DFT results

| Compound | System | Method | Remark | Total spin magnetic moment (q = +1) [Bohr magnetons] | Distance from the H atom to its nearest bonded neighbor, O, in the +1 charge state [Å] | IAO atomic charge of H for the defect in charge state +1 [e] |
|---|---|---|---|---|---|---|
| interstitial hydrogen near the interface between nitrided SiO2 and 4H-SiC(11-20) | depth of 4.9 Å in amorphous SiO2 from interface 2, 1 O neighbor(s) in charge state +1, 1 Si neighbor(s) in charge state -1 | HSE | one site in one model | 0.00 | 1.001 | 0.42 |